First-principles data

According to r²SCAN+rVV10, Mg₃SiPN₅ (P2₁2₁2₁) has a net moment of 0.00 μB/atom.